Computed values

1. orthorhombic PtNiSi$_2$ (Pmn2$_1$): r2SCAN Pt–neighbour distance averaged over the 10 closest atoms 2.590 Å